Compound  Symmetry  Case  Method  Remark  Result
YCa2O3  C2/m, monoclinic  -  DFT-r2SCAN  -  average volume per atom 13.7 A^3/atom
wurtzite-derived Mg2PN3  -  Mn_{Mg} defect, 1 out of 16  DFT-PBEsol  -  net spin magnetic moment per cell 5 μB; max. atomic spin moment m_s 3.933 μB
Pd3CoFe2  P4/mmm, tetragonal  (110) surface, 7.5 Å thick  v2-sregTM  -  net spin moment 1.53 μ_B/atom
Y4CNSe2  P2/m  B substituting for N, 1 in 4  DFT-r2SCAN  -  lattice parameter a 6.496 Å; b-axis lattice constant 3.750 Å; unit cell dimension c 6.880 Å; average distance from the dopant site to its 6 nearest neighbors 2.579 Å; relative change in volume per atom 2.052 %
Y4CuSeS2  P2/m  Cl substituting for Se, 1 in 4  DFT-HSE06  -  mean density of states in a window of roughly ±0.4 eV centred on E_F 0.439 states/eV per atom
Cu2ZrS3  -  sheet  HISS  -  CBM depth below vacuum 4.39 eV
Ra2TlTaO6  Fm-3m  -  DFT-PBEsol  -  CBM effective mass 0.34 mₑ
AlIrTa  P-62m, hexagonal  neutral Al_{Ta} defect, supercell size: 27 atoms, reference: pure elements  PET-MAD-S 1.6 (machine-learned potential)  -  formation energy -0.21 eV
Tl2Hg3Se4  C2/c  neutral Hg-on-Tl antisite, 36-atom cell, from the pure elements  DFT-r2SCAN  -  formation energy 1.46 eV
Mo3Ti  P21/m, monoclinic  -  DFT-HSE06  doubtful: it includes the strain energy of another functional's geometry  formation energy from the elements -0.12 eV/atom
Ni2GeO4  I41/amd, tetragonal  Fe_{Ni} defect, 1 out of 8  DFT-PBEsol  -  substitutional energy -0.52 eV
SnGe4Si  Cm, monoclinic  -  DFT-r2SCAN  -  formation energy from the elements 0.05 eV/atom
Hf2N2Se  P63/mmc, hexagonal  (11-20) surface, 7.2 Å thick  DFT-HSE06  -  IP 6.59 eV
Ta2CuO6  P-1, triclinic  (001) surface, 11.9 Å thick  DFT-HSE06  not the ground state  net spin moment 0.11 μ_B/atom
Mn5Ge  Cmmm, orthorhombic  (100) surface, 5.6 Å thick  DFT-r2SCAN  -  mean density of states in a window of roughly ±0.2 eV centred on E_F 0.756 states/eV per atom; near-E_F spin polarization -20.45 %; max. atomic spin moment m_s 3.648 μB
CaCu2Al2  I4/mmm  (100) surface, 6.2 Å film  HISS  -  computed band gap 0.00 eV
Zn3CdSe2Te2  P3m1, trigonal  -  DFT-HSE06  -  computed band gap 0.85 eV
Ni5Nb3Sb5  C2, monoclinic  Mn_{Nb} defect (site 1 of 2), 1 out of 6  DD-r2SCANH  doubtful: the moment doesn't fit the electron count, so bands are partly filled on this k-mesh  computed energy of the lowest unoccupied state relative to the highest occupied state 0.000 eV; net spin magnetic moment per cell 3 μB; max. atomic spin moment m_s 3.970 μB
Ni8Pt  I4/mmm, tetragonal  (100) surface, 11.2 Å thick  HSEsol  doubtful: it includes the strain energy of another functional's geometry  surface energy σ 1.80 J/m²
VTiO3  R32, rhombohedral  neutral v_{V} defect, 40-site supercell  DFT-PBEsol  not the ground state  mean density of states in a window of roughly ±0.4 eV centred on E_F 0.537 states/eV per atom; near-E_F spin polarization 31.39 %; net spin magnetic moment per cell 12.04 μB; max. atomic spin moment m_s 1.349 μB
Ti4CuZn  -  (110) film, about 10 Å thick  DFT-PBEsol  doubtful: the cells may be in different spin or electronic states, so their differences needn't come from the stated change  vacuum work function 4.07 eV
Z-phase CrNbN  -  Cu_{Cr} defect, 1 out of 8  DFT-PBEsol  -  substitutional energy 1.68 eV
AlNi3La2Ge4  C222, orthorhombic  Si_{Ge} defect (site 1 of 3), 1 out of 12  DFT-HSE06  -  substitutional energy -0.22 eV
ordered CdS0.2Te0.8  I-4m2, tetragonal  (100) surface, 4.5 Å thick  HSE12s  doubtful: it includes the strain energy of another functional's geometry  surface energy σ 0.21 J/m²